Calculated properties

1. InGa2Te2Se [Cm]: rev-vdW-DF2 volume 30.8 Å³ per atom
2. monoclinic ZnRu2La6 [C2/m], Al substitutional on Zn (AlZn), on 1 of 4 sublattice sites: SOGGA (remark: doubtful: it includes the strain energy of another functional's geometry) substitution energy -0.07 eV
3. tetragonal SnNi2La2 [P4/mbm], neutral missing La atom (VLa), cell size N_atoms = 30: PBEsol density of states within about 0.4 eV of the Fermi level 0.717 states/eV per atom
4. trigonal FeBaS2O8 [P-3]: r2SCAN largest spin moment on one atom 3.593 μB